Simulation summary

Q: What does HSE06 on r2SCAN+rVV10 geometries give for Hf$_{0.25}$Zr$_{0.75}$O$_2$ (polar orthorhombic Pca2₁) doped with Mg on 6.25% of the cation sublattice and charge-balanced by vacancies on 3.12% of O sites (stress-free boundary conditions, one quasirandom Zr$_{23}$Hf$_7$Mg$_2$O$_{62}$ simulation cell, whole-cell polarization switching that swaps polar and spacer layers)?
A: The calculated VBM–CBM gap (at the transition state) is 5.4 eV.

Task: estimate the r2SCAN result for barium and tungsten co-doped Hf$_{0.5}$Zr$_{0.5}$O$_2$, antipolar orthorhombic phase (Pbca), at 3.12% and 3.12% of cation sites, respectively (no applied stress, one SQS realization with cell contents Hf$_{15}$Zr$_{15}$BaWO$_{64}$) (remark: not checked against measurements).
Answer: calculated VBM–CBM gap (counting any defect levels) 2.5 eV

Task: estimate the r2SCAN result for Sr-Zr co-doped h-BN-like AlN (8.33% Sr, 8.33% Zr of cation sites), constrained to be planar (no applied stress, one SQS realization with cell contents Al$_{40}$Sr$_4$Zr$_4$N$_{48}$) (remark: the same calculation in HSE06 missed its lab check).
Answer: calculated VBM–CBM gap (counting any defect levels) 2.3 eV

Task: estimate the HSE06 on r2SCAN+rVV10 geometries result for Mg-Hf co-doped h-BN-like AlN (16.7% Mg, 16.7% Hf of cation sites), constrained to be planar (pinned to the wurtzite polymorph's (0001) surface mesh, biaxial in-plane strain of 0%, cation disorder from a single Al$_{32}$Mg$_8$Hf$_8$N$_{48}$ SQS) (remark: this method missed its lab check).
Answer: calculated VBM–CBM gap (counting any defect levels) 1.9 eV

Task: estimate the HSE06 on r2SCAN+rVV10 geometries result for ZrO$_2$ (polar orthorhombic Pca2₁) doped with Nd on 6.25% of the cation sublattice and charge-balanced by vacancies on 1.56% of O sites (film orientation (111), biaxial strain 0%, one Zr$_{30}$Nd$_2$O$_{63}$ SQS, switching path: uniform, via Pbcm, oxygen through the cation planes) (remark: 4f levels left out).
Answer: calculated VBM–CBM gap (at the transition state) 4.8 eV

Task: estimate the r2SCAN+rVV10 result for rock salt AlN with In on 8.33% of the cation sites and Y on 8.33% of the cation sites (stress-free, one quasi-random Al40In4Y4N48 cell) (remark: the same calculation in HSE06 missed its lab check).
Answer: calculated VBM–CBM gap (counting any defect levels) 3.4 eV

Q: What does r2SCAN give for layered hexagonal (held flat) ZnO with Na on 16.7% of the cation sites and In on 16.7% of the cation sites (stress-free, one quasi-random Zn32Na8In8O48 cell) (remark: the same calculation in HSE06 missed its lab check)?
A: The calculated VBM–CBM gap (counting any defect levels) is 0.7 eV.

Q: What does r2SCAN give for AlN in the NaCl (B1) structure containing 4.17% beryllium and 4.17% titanium on the metal sites (no applied stress, one SQS realization with cell contents Al$_{44}$Be$_2$Ti$_2$N$_{48}$) (remark: the same calculation in HSE06 missed its lab check)?
A: The calculated VBM–CBM gap (counting any defect levels) is 2.1 eV.

Q: What does HSE06 give for tetragonal (P42/nmc) ZrO2 with Sr on 6.25% of the cation sites and W on 6.25% of the cation sites (stress-free, one quasi-random Zr28Sr2W2O64 cell) (remark: not checked against measurements; the tetragonal cell is distorted, and is tetragonal only on average)?
A: The calculated VBM–CBM gap (counting any defect levels) is 4.5 eV.

Task: estimate the r2SCAN result for rock salt AlN with Ca on 8.33% of the cation sites and Sn on 8.33% of the cation sites (stress-free, one quasi-random Al40Ca4Sn4N48 cell) (remark: the same calculation in HSE06 missed its lab check).
Answer: calculated VBM–CBM gap (counting any defect levels) 3.8 eV

Q: What does DD-PBE0 on r2SCAN+rVV10 geometries give for (Ga, W) co-doped rutile TiO$_2$ with 2 Ga and 1 W on Ti sites in 16 formula units (lowest-energy arrangement found, fully relaxed cell, Fmm2) (remark: not checked against measurements)?
A: The calculated VBM–CBM gap is 3.1 eV.

Task: estimate the HSE06 on r2SCAN+rVV10 geometries result for a 4-layer stack of MoSi2N4 in AbBcBbA BcCaCcB CaAbAaC BcCaCcB stacking (stacking notation starts at the bottom, capitals mark anions) (remark: not checked against measurements).
Answer: calculated VBM–CBM gap 2.1 eV

Task: estimate the LDA result for scandium and phosphorus co-doped HfO$_2$, antipolar orthorhombic phase (Pbca), at 6.25% and 6.25% of cation sites, respectively (no applied stress, one SQS realization with cell contents Hf$_{28}$Sc$_2$P$_2$O$_{64}$) (remark: not checked against measurements).
Answer: calculated VBM–CBM gap (counting any defect levels) 3.7 eV

Task: estimate the HSE06 on r2SCAN+rVV10 geometries result for HfO$_2$ (polar orthorhombic Pca2₁) doped with Lu on 6.25% of the cation sublattice and charge-balanced by vacancies on 1.56% of O sites (Hf$_{30}$Lu$_2$O$_{63}$ SQS (one configuration), (111) film strained biaxially by -2%, collective polarization reversal with role reversal of polar and spacer layers).
Answer: calculated VBM–CBM gap (at the transition state) 5.4 eV

Task: estimate the r2SCAN+rVV10 result for calcium and tantalum co-doped Hf$_{0.5}$Zr$_{0.5}$O$_2$, antipolar orthorhombic phase (Pbca), at 3.12% and 6.25% of cation sites, respectively (no applied stress, one SQS realization with cell contents Zr$_{15}$Hf$_{14}$Ta$_2$CaO$_{64}$) (remark: not checked against measurements).
Answer: calculated VBM–CBM gap (counting any defect levels) 4.2 eV

Q: What does HSE06 on r2SCAN+rVV10 geometries give for Hf-doped SrZrO$_3$ perovskite (4 Hf replacing Zr per 8 f.u.) (one SQS supercell relaxed to zero stress, P$\bar{1}$ symmetry) (remark: not checked against measurements)?
A: The calculated VBM–CBM gap is 5.5 eV.